Simulation summary

We ran DFT-PBEsol on the TiHfSi2(010) surface (P2_1/m, no. 11) (3.7 Å slab) and found that its surface energy is 2.15 J m-2.
When the LaSO(110) surface (Cmce, no. 64) (5.4 Å slab) is calculated with PBEsol+D3(BJ) (remark: doubtful: it includes the strain energy of another functional's geometry), the surface energy is 1.38 J m-2.